Formula & Case & Theory & Frequency of the lowest Γ-point optical mode (negative values denote imaginary frequencies) [1/cm] \\
\hline
lonsdaleite Si & +0.75% shear strain between [1-100] and [11-20] & modified Tersoff (force field) & 183.8 \\